DFT results

r2SCAN gives a dilute Cl solute in C2NbZr in #166 an E_sol(Cl_C) of 0.70 eV, an enthalpy of solution of Cl substituting for C at the solubility limit of 3.07 eV and a volume change per Cl atom substituting for C of 11.7 Å^3.
r2SCAN+rVV10 gives a neutral bismuth vacancy (V_{Bi}) in BiInS2 in #11 a vacancy-induced change in total magnetic moment of 0.00 μB.
r2SCAN gives HfCoZn in Cmcm a density ρ of 11.32 g/cc, an E_compound − E_competing phases of -7 meV/atom, an atomization energy per atom of 4.49 eV per atom and a DOS at EF of 0.46 per eV per atom.
r2SCAN+rVV10 gives GdSiZn in #187 a V/N of 19.8 Å^3/atom.
r2SCAN predicts that H2Ti3 in #71 has a net magnetization of 0.00 μB/atom.
RPBE predicts that the (011) surface of MnP-type NiSi in Pnma (remark: on (011), next to Ni and Si) has an E_ads(dissociated H2, adjacent fragments, RPBE) of -0.23 eV.
r2SCAN predicts that monoclinic Nb6C5 in C2/m has a density ρ of 7.63 g/cc, an E_compound − E_competing phases of -65 meV/atom, an atomization energy per atom of 7.67 eV per atom and a DOS at EF of 0.36 per eV per atom.
r2SCAN predicts that a hydrogen interstitial defect (H_{i}) in Ba3N3Os in #176 has an E_bind (single H interstitial) of 0.99 eV, a volume change on inserting one H atom of -3.4 Å^3 and a change in total cell magnetisation on addition of one hydrogen atom of 1 μB.
r2SCAN predicts that the (102) surface of ordered AlSb0.75As0.25 in #121 (remark: on (102), next to Al and Sb) has a H2 dissociation barrier starting from the gas-phase molecule at the r2SCAN level of 0.8 eV, a r2SCAN energy of H2 fragments coadsorbed on neighboring sites of 0.02 eV and a transition-state (TS) energy for H2 splitting at the r2SCAN level of 0.80 eV.
r2SCAN+rVV10 gives AgPPtS2 in #36 a net magnetization of 0.00 μB/atom.
r2SCAN gives TiTa3Si2 in Fmm2 an average energy of a set of vacancies of 2.91 eV.
r2SCAN gives Al5RhTi in #123 a V/N of 16.0 Å^3/atom.
r2SCAN predicts that Ge3Ir2 in #167 has a V/N of 18.0 Å^3/atom.
G0W0 with spin-orbit coupling gives ordered In0.5Ga1.5O3 in #8 a calculated energy gap of 3.89 eV. In the lab, In0.5Ga1.5O3 (alloy) shows a band gap of 4.55 eV (PLD film).
DD-RSH-CAM predicts that orthorhombic BeN2Si has a calculated DD-RSH-CAM band gap of 7.50 eV.
r2SCAN gives KTiIO6 in P312 a formation energy from the elements of -1.69 eV per atom.
r2SCAN gives Ca5Nb4O15 in P-3c1 a bulk modulus of 149 GPa.
r2SCAN gives OSeSrZn in #186 a bulk modulus of 63 GPa.
r2SCAN gives MnCoSn4 in I422 a density ρ of 8.38 g/cc, an E_compound − E_competing phases of 126 meV/atom, an atomization energy per atom of 3.44 eV per atom and a DOS at EF of 0.26 per eV per atom.
r2SCAN predicts that C2GaZr4 in #63 (face: (0 0 1), rich: Ga) has a surface energy of the most stable (001) termination in the Ga-rich limit of 1.73 J m-2 and a work function of the energetically preferred (001) termination in the gallium-rich limit of 3.82 eV.
rev-vdW-DF2 predicts that Br8Ga2Ge in #12 has a calculated energy gap of 2.39 eV.
r2SCAN+rVV10 predicts that the (22-1) surface of Ba8IrO2 in #12 has an electron work function of 2.34 eV.
r2SCAN predicts that Na2CuO2 in Immm has a G-modulus of 26 GPa and a Young's modulus of elasticity of 70 GPa.
RPBE predicts that the (111) surface of Mg2Pd in #227 has a hydrogen adsorption energy calculated with the RPBE functional of -0.233 eV, a DFT-RPBE CO adsorption energy of -0.38 eV and a ΔE_H* − ΔE_CO* from RPBE of 0.15 eV.
r2SCAN+U predicts that BiO56P16W7 in #2 has a formation energy from the elements of -2.32 eV per atom.
r2SCAN+U gives BaCaO9P2V in #14 a calculated minimum direct band gap of 2.33 eV.
r2SCAN gives the (100) surface of CuNi4Zn3 in #139 (ISPIN = 1) an electron work function of 4.04 eV.
r2SCAN predicts that the (110) surface of BGaO4Pb in #62 has a surface energy of 0.85 J m-2.
the study of adsorption in HSE06 (starting from r2SCAN's structures) gives the (110) surface of KGaTe2 in I-42d an E_ads of CO (HSE06) of -0.12 eV.
r2SCAN predicts that F36RuY11 in #1 has a V/N of 11.4 Å^3/atom.
r2SCAN+U predicts that CaFeO2 in P-421m has a G-modulus of 48 GPa and a Young's modulus of elasticity of 126 GPa.
HSE06 predicts that O9ScV3 in #15 has a calculated minimum direct band gap of 4.15 eV.